| Crystal | System | Functional | Remark | Quadrupole coupling eQVzz/h of ⁵⁹Co [MHz] |
|---|---|---|---|---|
| zinc-blende SiGe | substitutional Co impurity at the Si site, an ordered alloy, charge -2, spin 3/2, about Td symmetry, nucleus: Co with 4 Ge at 2.36 Å, part of the defect and with the most spin | HSE06 | not checked against measurements | 0.00 |